{"formula": "ordered Zn₀.₅Cd₀.₅Se₀.₂₅Te₀.₇₅", "sg": "R3m", "case": "2:2 superlattice", "xc": "MACE-MPA-0 (machine-learned potential)", "Voigt–Reuss–Hill shear modulus [GPa]": 16.21, "VRH-averaged elastic modulus E [GPa]": 42.89, "C11 [GPa]": 65.65, "C12 [GPa]": 28.63, "C13 [GPa]": 24.83, "C33 [GPa]": 76.43}
{"formula": "PtAuAg₂", "sg": "P3̄m1", "case": "3:3 superlattice", "xc": "MACE-MPA-0 (machine-learned potential)", "Voigt–Reuss–Hill shear modulus [GPa]": 36.18, "VRH-averaged elastic modulus E [GPa]": 99.43, "Poisson's ratio (Voigt–Reuss–Hill average)": 0.374, "polycrystalline P-wave velocity [km s⁻¹]": 3.495, "S-wave velocity of the polycrystalline material [km s⁻¹]": 1.566, "Θ_D (elastic) [K]": 204.1}
{"formula": "Ti₂TaMoCu₂", "sg": "P2₁/m", "case": "2:2 superlattice", "xc": "EAM (force field)", "Voigt–Reuss–Hill shear modulus [GPa]": 53.41, "VRH-averaged elastic modulus E [GPa]": 140.2, "Poisson's ratio (Voigt–Reuss–Hill average)": 0.312, "polycrystalline P-wave velocity [km s⁻¹]": 4.703, "S-wave velocity of the polycrystalline material [km s⁻¹]": 2.456, "Θ_D (elastic) [K]": 327.3}
{"formula": "Mg₂YSiGe", "sg": "Cmmm", "case": "1:1 superlattice", "xc": "PET-OMat-S (machine-learned potential)", "Voigt–Reuss–Hill shear modulus [GPa]": 26.64, "VRH-averaged elastic modulus E [GPa]": 70.07, "Poisson's ratio (Voigt–Reuss–Hill average)": 0.315, "polycrystalline P-wave velocity [km s⁻¹]": 5.086, "S-wave velocity of the polycrystalline material [km s⁻¹]": 2.644, "Θ_D (elastic) [K]": 320.5}
{"formula": "TaCoIr", "sg": "Pmma", "case": "2 + 2 superlattice", "xc": "PET-OMat-S (machine-learned potential)", "Voigt–Reuss–Hill shear modulus [GPa]": 116.8, "VRH-averaged elastic modulus E [GPa]": 304.4, "Poisson's ratio (Voigt–Reuss–Hill average)": 0.303, "polycrystalline P-wave velocity [km s⁻¹]": 4.959, "S-wave velocity of the polycrystalline material [km s⁻¹]": 2.635, "Θ_D (elastic) [K]": 361.8}
{"formula": "TaNb₂SiGe", "sg": "Pmc2₁", "case": "4:4 superlattice", "xc": "PET-MAD-S 1.6 (machine-learned potential)", "Voigt–Reuss–Hill shear modulus [GPa]": 94.94, "VRH-averaged elastic modulus E [GPa]": 240.2, "Poisson's ratio (Voigt–Reuss–Hill average)": 0.265, "polycrystalline P-wave velocity [km s⁻¹]": 5.561, "S-wave velocity of the polycrystalline material [km s⁻¹]": 3.143, "Θ_D (elastic) [K]": 411.7}
{"formula": "TaNbCrMoC2", "sg": "P3m1", "case": "1 + 1 superlattice", "xc": "PET-OMat-S (machine-learned potential)", "Voigt–Reuss–Hill shear modulus [GPa]": 103.2, "VRH-averaged elastic modulus E [GPa]": 269.0, "C11 [GPa]": 414.3, "C12 [GPa]": 124.6, "C13 [GPa]": 147.9, "C33 [GPa]": 385.2}
{"formula": "SrLiP", "sg": "P6̄m2", "xc": "PET-OMat-S (machine-learned potential)", "Voigt–Reuss–Hill shear modulus [GPa]": 27.64, "VRH-averaged elastic modulus E [GPa]": 67.81, "C11 [GPa]": 94.03, "C12 [GPa]": 26.99, "C13 [GPa]": 11.21, "C33 [GPa]": 87.42}
{"formula": "VWNi₈", "sg": "Pmmn", "case": "2:2 superlattice", "xc": "MACE-MPA-0 (machine-learned potential)", "Voigt–Reuss–Hill shear modulus [GPa]": 84.98, "VRH-averaged elastic modulus E [GPa]": 224.4, "Poisson's ratio (Voigt–Reuss–Hill average)": 0.320, "polycrystalline P-wave velocity [km s⁻¹]": 5.636, "S-wave velocity of the polycrystalline material [km s⁻¹]": 2.899, "Θ_D (elastic) [K]": 427.4}
{"formula": "ordered LaZr₀.₅Ti₀.₅Si₀.₅Ge₀.₅", "sg": "P222₁", "case": "1:1 superlattice", "xc": "MACE-MPA-0 (machine-learned potential)", "Voigt–Reuss–Hill shear modulus [GPa]": 25.86, "VRH-averaged elastic modulus E [GPa]": 67.31, "Poisson's ratio (Voigt–Reuss–Hill average)": 0.301, "polycrystalline P-wave velocity [km s⁻¹]": 3.878, "S-wave velocity of the polycrystalline material [km s⁻¹]": 2.068, "Θ_D (elastic) [K]": 239.5}
{"formula": "Y₄CdPdAg₂", "sg": "P4/nmm", "case": "2:2 superlattice", "xc": "PET-OMAD-S (machine-learned potential)", "Voigt–Reuss–Hill shear modulus [GPa]": 27.39, "VRH-averaged elastic modulus E [GPa]": 73.02, "Poisson's ratio (Voigt–Reuss–Hill average)": 0.333, "polycrystalline P-wave velocity [km s⁻¹]": 3.901, "S-wave velocity of the polycrystalline material [km s⁻¹]": 1.953, "Θ_D (elastic) [K]": 229.9}
{"formula": "ordered Cs₀.₅K₀.₅AuCl₄", "sg": "P1̄", "case": "2:2 superlattice", "xc": "PET-OMAD-S+D3(BJ) (machine-learned potential)", "Voigt–Reuss–Hill shear modulus [GPa]": 5.16, "VRH-averaged elastic modulus E [GPa]": 13.86, "Poisson's ratio (Voigt–Reuss–Hill average)": 0.342, "polycrystalline P-wave velocity [km s⁻¹]": 2.221, "S-wave velocity of the polycrystalline material [km s⁻¹]": 1.087, "Θ_D (elastic) [K]": 121.3}
{"formula": "NbMoRu2Co2", "sg": "P-6m2", "case": "1 + 1 superlattice", "xc": "MACE-MPA-0 (machine-learned potential)", "Voigt–Reuss–Hill shear modulus [GPa]": 113.7, "VRH-averaged elastic modulus E [GPa]": 299.0, "Γ-point frequency of the computational cell's topmost phonon branch [cm^-1]": 211.2, "Poisson's ratio (Voigt–Reuss–Hill average)": 0.316, "polycrystalline P-wave velocity [km s⁻¹]": 6.405, "S-wave velocity of the polycrystalline material [km s⁻¹]": 3.324}
{"formula": "Fe₃Co", "sg": "Pmmn", "xc": "MEAM (force field)", "Voigt–Reuss–Hill shear modulus [GPa]": 26.75, "VRH-averaged elastic modulus E [GPa]": 76.91, "Γ-point frequency of the computational cell's topmost phonon branch [cm^-1]": 282.7, "Poisson's ratio (Voigt–Reuss–Hill average)": 0.438, "polycrystalline P-wave velocity [km s⁻¹]": 5.469, "S-wave velocity of the polycrystalline material [km s⁻¹]": 1.820}
{"formula": "Sc₄RuCu₂Ga", "sg": "R3̄m", "xc": "SevenNet-0 (machine-learned potential)", "Voigt–Reuss–Hill shear modulus [GPa]": 22.95, "VRH-averaged elastic modulus E [GPa]": 63.97, "C11 [GPa]": 132.7, "C12 [GPa]": 86.55, "C13 [GPa]": 81.08, "C33 [GPa]": 142.1}
{"formula": "ordered Hg₀.₅Zn₀.₅S", "sg": "Cm", "xc": "PET-MAD-S 1.6 (machine-learned potential)", "Voigt–Reuss–Hill shear modulus [GPa]": 21.52, "VRH-averaged elastic modulus E [GPa]": 58.04, "Poisson's ratio (Voigt–Reuss–Hill average)": 0.348, "polycrystalline P-wave velocity [km s⁻¹]": 3.902, "S-wave velocity of the polycrystalline material [km s⁻¹]": 1.883, "Θ_D (elastic) [K]": 223.0}
{"formula": "Nb₅V₅Pd₂", "sg": "Pmma", "case": "2:2 superlattice", "xc": "PET-OMAD-S (machine-learned potential)", "Voigt–Reuss–Hill shear modulus [GPa]": 44.30, "VRH-averaged elastic modulus E [GPa]": 122.4, "Poisson's ratio (Voigt–Reuss–Hill average)": 0.381, "polycrystalline P-wave velocity [km s⁻¹]": 5.222, "S-wave velocity of the polycrystalline material [km s⁻¹]": 2.288, "Θ_D (elastic) [K]": 310.2}
{"formula": "AlB2-type LuB₂", "xc": "SevenNet-0 (machine-learned potential)", "Voigt–Reuss–Hill shear modulus [GPa]": 106.8, "VRH-averaged elastic modulus E [GPa]": 262.8, "C11 [GPa]": 332.5, "C12 [GPa]": 91.73, "C13 [GPa]": 90.37, "C33 [GPa]": 258.1}
{"formula": "NbRu₂Ti", "sg": "P4/mmm", "xc": "PET-OMat-S (machine-learned potential)", "Voigt–Reuss–Hill shear modulus [GPa]": 67.22, "VRH-averaged elastic modulus E [GPa]": 182.6, "C11 [GPa]": 306.3, "C12 [GPa]": 158.4, "C13 [GPa]": 178.5, "C33 [GPa]": 290.3}
{"formula": "TaV₅", "sg": "P3̄m1", "xc": "PET-OMat-S (machine-learned potential)", "Voigt–Reuss–Hill shear modulus [GPa]": 19.15, "VRH-averaged elastic modulus E [GPa]": 55.31, "C11 [GPa]": 189.5, "C12 [GPa]": 158.4, "C13 [GPa]": 150.6, "C33 [GPa]": 195.1}
{"formula": "Sr₂In₂Sn₃", "sg": "C2/m", "xc": "SevenNet-l3i5 (machine-learned potential)", "Voigt–Reuss–Hill shear modulus [GPa]": 8.02, "VRH-averaged elastic modulus E [GPa]": 22.15, "Poisson's ratio (Voigt–Reuss–Hill average)": 0.380, "polycrystalline P-wave velocity [km s⁻¹]": 2.666, "S-wave velocity of the polycrystalline material [km s⁻¹]": 1.173, "Θ_D (elastic) [K]": 125.6}
{"formula": "MnFeB", "sg": "P4/mbm", "case": "1 + 1 superlattice", "xc": "PET-OMat-S (machine-learned potential)", "Voigt–Reuss–Hill shear modulus [GPa]": 129.3, "VRH-averaged elastic modulus E [GPa]": 310.8, "Poisson's ratio (Voigt–Reuss–Hill average)": 0.202, "polycrystalline P-wave velocity [km s⁻¹]": 6.750, "S-wave velocity of the polycrystalline material [km s⁻¹]": 4.125, "Θ_D (elastic) [K]": 655.4}
{"formula": "LaCeCu₂Si₂", "sg": "P3̄m1", "case": "1:1 superlattice", "xc": "MACE-MPA-0 (machine-learned potential)", "Voigt–Reuss–Hill shear modulus [GPa]": 35.21, "VRH-averaged elastic modulus E [GPa]": 90.20, "Γ-point frequency of the computational cell's topmost phonon branch [cm^-1]": 254.8, "Poisson's ratio (Voigt–Reuss–Hill average)": 0.281, "polycrystalline P-wave velocity [km s⁻¹]": 4.329, "S-wave velocity of the polycrystalline material [km s⁻¹]": 2.389}
{"formula": "ZrTaC2", "sg": "P-3m1", "case": "3 + 3 superlattice", "xc": "PET-OMAD-S (machine-learned potential)", "Voigt–Reuss–Hill shear modulus [GPa]": 168.9, "VRH-averaged elastic modulus E [GPa]": 416.1, "Poisson's ratio (Voigt–Reuss–Hill average)": 0.232, "polycrystalline P-wave velocity [km s⁻¹]": 6.798, "S-wave velocity of the polycrystalline material [km s⁻¹]": 4.018, "Θ_D (elastic) [K]": 582.9}